compound; symmetry; functional; mean interband ε″ (800–2500 nm)
Sc3SbPO; P21/m; DFT-r2SCAN; 9.6
scandium trialuminide; I4/mmm; DFT-r2SCAN; 33